DFT results

- trigonal Te, uniaxially strained by +1.2% along [1-100]: DFT-LDA E(ε) − E(0) 0.473 meV atom⁻¹, uniaxial stress σ (positive in tension) 0.391 GPa
- Bi<sub>2</sub>Sb (C2/m, #12), [001] axis strained by +2%, remaining dimensions unchanged: MACE-MPA-0 (machine-learned potential) E(ε) − E(0) 1.886 meV atom⁻¹, uniaxial stress σ (positive in tension) 0.842 GPa
- ordered Ge<sub>0.5</sub>Si<sub>2.5</sub>N<sub>4</sub> (Pm, #6), -2.4% (001) biaxial strain: MACE-MPA-0+D3(BJ) (machine-learned potential) E(ε) − E(0) 18.00 meV atom⁻¹, average in-plane stress (tensile positive) -11.52 GPa
- Co<sub>2</sub>HfSi<sub>2</sub> (I4/mmm, #139), +2.4% biaxial strain in (001), no Poisson relaxation: PET-OMat-S (machine-learned potential) E(ε) − E(0) 19.35 meV atom⁻¹, average in-plane stress (tensile positive) 9.093 GPa
- ordered Sn<sub>0.25</sub>Si<sub>0.75</sub> (Pmn2<sub>1</sub>, #31), +3.6% shear deformation between [010] and [100]: GGA-PBEsol E(ε) − E(0) 3.261 meV atom⁻¹, shear stress 1.251 GPa
- CrMoN<sub>2</sub> (P-3m1, #164), +2% biaxial strain in (0001), no Poisson relaxation: MACE-MPA-0 (machine-learned potential) E(ε) − E(0) 19.10 meV atom⁻¹, average in-plane stress (tensile positive) 15.29 GPa
- ordered InSe<sub>0.75</sub>S<sub>0.25</sub> (Cm, #8), +1.5% (100) biaxial strain: PBE+D3(BJ) E(ε) − E(0) 2.898 meV atom⁻¹, average in-plane stress (tensile positive) 1.072 GPa
- zinc blende FeN (F-43m, #216), +2.4% (001) biaxial strain: PET-MAD-S 1.6 (machine-learned potential) E(ε) − E(0) 10.72 meV atom⁻¹, average in-plane stress (tensile positive) 7.671 GPa
- Ni<sub>3</sub>Sn<sub>4</sub> (C2/m, #12), -3% (100) biaxial strain: PET-OMat-S (machine-learned potential) E(ε) − E(0) 16.57 meV atom⁻¹, average in-plane stress (tensile positive) -5.040 GPa
- CGePbSi (Pm, #6), +1.5% biaxial strain in (001), no Poisson relaxation: GGA-PBEsol E(ε) − E(0) 3.121 meV atom⁻¹, average in-plane stress (tensile positive) 1.504 GPa
- AlInO<sub>3</sub> (R32, #155), uniaxially strained by +2.25% along [1-100]: PET-MAD-S 1.6 (machine-learned potential) E(ε) − E(0) 4.390 meV atom⁻¹, uniaxial stress σ (positive in tension) 5.905 GPa
- HfZr4Ti3Si8 (Pm), +1.5% biaxial strain in the (001) plane: PET-MAD-S 1.6 (machine-learned potential) E(ε) − E(0) 6.542 meV atom⁻¹, average in-plane stress (tensile positive) 4.121 GPa